{"compound": "Sc₂PbSnO₆", "space_group": "R3", "system": "+3% equibiaxial strain in (0001)", "method": "HSE06 hybrid DFT", "lowest zone-center optical phonon frequency (negative if imaginary) [cm^-1]": 71.48}
{"compound": "ordered Al₁.₅Ga₀.₅Te₃", "space_group": "P1", "method": "LMBJ", "hole conductivity effective mass (directional harmonic mean) [mₑ]": 0.703}
{"compound": "MgCd₅Se₄Te₂", "space_group": "P31m", "method": "PET-OMat-S+D3(BJ) (machine-learned potential)", "stiffness matrix element C44 [GPa]": 10.81, "isotropic Poisson ratio (VRH)": 0.371, "polycrystalline longitudinal sound velocity [km/s]": 3.444, "v_t (polycrystal) [km/s]": 1.557, "Debye characteristic temperature from elastic data [K]": 168.1}
{"compound": "CO₂", "space_group": "R3̄m", "system": "at 1.5 GPa", "method": "HSE06+D3", "remark": "doubtful: two programs disagree under rVV10", "theoretical direct gap E_g,dir [eV]": 9.435}